Simulation summary

We ran DFT-r2SCAN on SrZn12 [Fm-3c] and found that its bulk modulus is 81 GPa.
When barium trimolybdate [P2_1/c] is calculated with DFT-r2SCAN, the bulk modulus is 51 GPa.
When NaBa2Sr2SiS4 [I-4] is calculated with DFT-r2SCAN, the bulk modulus is 39 GPa.
When Pt2Te [P6_3/mmc] is calculated with DFT-r2SCAN, the bulk modulus is 163 GPa.
We ran DFT-PBEsol on KO4STl [Pnma] and found that its bulk modulus is 32 GPa.
When AlSnTi [P4/nmm] is calculated with DFT-r2SCAN, the bulk modulus is 90 GPa.
When MnSb10Te7 [P-3m1] is calculated with r2SCAN+rVV10, the bulk modulus is 40 GPa.
We ran DFT-r2SCAN on AlCo3NiSi3 [Pm] and found that its bulk modulus is 181 GPa.
When FeGe16O48PSi6 [C2] is calculated with DFT-r2SCAN, the bulk modulus is 41 GPa.
We ran DFT-r2SCAN on Ru2Be [P-3m1] and found that its bulk modulus is 238 GPa.
We ran DFT-PBEsol on BaYGaTaN3 [P21/m] and found that its bulk modulus is 88 GPa.
When BeLiO4V [I-4] is calculated with DFT-r2SCAN, the bulk modulus is 63 GPa.